SOGGA run on YInS2 (space group R-3m) finished: calculated E_gap = 0.75 eV